1. initially clean (10-10) surface of GaN after 3.0 N per nm² have each been replaced by 3 Br, simulation cell with a 0.99 nm² cross-section parallel to the surface: r2SCAN+rVV10 (remark: a rebuilt layer, which a real surface needn't reach; from a provisional projection) Br-Ga ICOHP (avg.), added Br attached to 2 Ga -4.21 eV, mean BO(Br–Ga) by ICOBI, added Br bonded to 2 Ga 0.58